Calculated properties

* amorphous InGaZnO4 of low density (5.24 g/cm³), O atom (bonded to 2 In and 2 Zn at 2.03 to 2.29 Å), defect-free, quenched sample 5: DFT (r2SCAN) (remark: such values missed their lab check; a learned potential made the glass) ¹⁷O quadrupolar coupling constant C_Q -1.91 MHz, EFG asymmetry parameter η 0.83